Computed values

hexagonal Sr2La3Ge3 (P63/mcm)
functional: r2SCAN+rVV10
enthalpy of formation: -0.78 eV per atom

TaF4 (I4/mmm)
functional: r2SCAN+D4
magnetization M: 0.00 μB/atom

TlTbS2 (P63/mmc)
functional: r2SCAN+rVV10
enthalpy of formation: -1.73 eV per atom

CuAu7(SeO3)8 (P-1)
functional: optB86b-vdW
enthalpy of formation: -0.52 eV per atom